First-principles data

rVV10 predicts that triclinic C26H12S8 (#2) (pressure: 2 GPa) has a longest center-to-vertex distance in the S coordination polyhedron of 1.769 Å and a volumetric strain of -9.680 %.

r2SCAN+rVV10 gives triclinic C12H4I4Se2S4 (#2) (pressure: 8 GPa) a longest center-to-vertex distance in the S coordination polyhedron of 1.710 Å and a volumetric strain of -20.00 %.

PBEsol gives orthorhombic Cd3MnS3Se (#38) (+1% biaxial strain parallel to (001)) a longest center-to-vertex distance in the S coordination polyhedron of 2.549 Å and a (001) out-of-plane strain of -1.505 %.

HSE06 gives monoclinic Sr6TeS4Se (#12) (pressure: 2 GPa) a longest center-to-vertex distance in the S coordination polyhedron of 3.091 Å and a volumetric strain of -3.906 %.

HSE06 predicts that Sr10N4SeS3 (P1) (-2% biaxial strain in the (010) plane) has a longest center-to-vertex distance in the S coordination polyhedron of 3.137 Å and a (010) out-of-plane strain of 1.083 %.

HSE06 gives monoclinic In2S3 (#9) (-4.5% uniaxial deformation along [010]) a longest center-to-vertex distance in the S coordination polyhedron of 2.740 Å and a mean lateral strain ε_lat of 2.025 %.

r2SCAN gives orthorhombic AgCuS (#63) (-3% biaxial strain parallel to (001)) a longest center-to-vertex distance in the S coordination polyhedron of 2.455 Å.

r2SCAN gives orthorhombic PdS2 (#58) (+3.6% biaxial strain parallel to (100)) a longest center-to-vertex distance in the S coordination polyhedron of 2.023 Å and a (100) out-of-plane strain of -3.951 %.

r2SCAN predicts that orthorhombic AgCNS (#58) (+3% biaxial strain parallel to (001)) has a longest center-to-vertex distance in the S coordination polyhedron of 1.647 Å and a (001) out-of-plane strain of -3.871 %.

r2SCAN gives LaSO (Cmce) (-2.4% biaxial strain in the (010) plane) a longest center-to-vertex distance in the S coordination polyhedron of 2.083 Å and a (010) out-of-plane strain of 1.810 %.

r2SCAN gives monoclinic Ni2AgS4 (#10) (pressure: 6 GPa) a longest center-to-vertex distance in the S coordination polyhedron of 2.692 Å and a volumetric strain of -6.345 %.

HSE06+D3 predicts that C10H6S2 (P-1) has a longest center-to-vertex distance in the S coordination polyhedron of 1.728 Å.

r2SCAN+D3(BJ) gives orthorhombic ZrMo3S8 (#44) (-2% biaxial strain parallel to (010)) a longest center-to-vertex distance in the S coordination polyhedron of 2.547 Å and a (010) out-of-plane strain of 0.802 %.

r2SCAN+D3(BJ) predicts that stibnite Sb2S3 (Pnma) (+0.75% biaxial strain in the (100) plane) has a longest center-to-vertex distance in the S coordination polyhedron of 2.682 Å and a (100) out-of-plane strain of -0.597 %.

r2SCAN gives monoclinic Cu4PbSiS4Se2 (#8) (-3.6% biaxial strain parallel to (001)) a longest center-to-vertex distance in the S coordination polyhedron of 2.338 Å and a (001) out-of-plane strain of 3.279 %.

r2SCAN gives monoclinic Bi2AlS4I (#12) (+2% biaxial strain parallel to (001)) a longest center-to-vertex distance in the S coordination polyhedron of 2.663 Å and a (001) out-of-plane strain of -1.554 %.